Computed values

HSE06 on r²SCAN geometries run on InGaZnO4 in the amorphous phase, In atom (neighbours O at 2.15, 2.15, 2.28, 2.28 and 2.43 Å; nearest metal Zn at 2.98 Å; 1.89 Å from the defect) with the most spin in its sphere at an O vacancy (charge +1; the missing O was bonded to 1 In, 1 Ga and 1 Zn; nearest metals In at 1.9 Å, Zn at 2.1 Å, Ga at 2.3 Å, In at 3.0 Å and In at 3.4 Å) (remark: not checked against measurements; a learned potential made the glass; it may ionize in a larger cell; this method's Ga and In couplings were 30 to 70% too small in two measured radicals; the isotropic part lacks core polarization; this form is never the stable one in HSE06) finished: ¹¹⁵In isotropic hyperfine coupling constant = 3824 MHz, ¹¹⁵In hyperfine coupling tensor principal component (smallest in magnitude) = 3772 MHz, ¹¹⁵In hyperfine coupling tensor principal component (intermediate in magnitude) = 3774 MHz, ¹¹⁵In hyperfine interaction along the principal axis of strongest coupling = 3928 MHz